First-principles data

Q: What does optB88-vdW//rev-vdW-DF2 give for SiH2CH3* dissociation into CH3* and SiH2* on W(110) (remark: not checked against measurements)?
A: The reaction energy with each species adsorbed separately is 0.08 eV.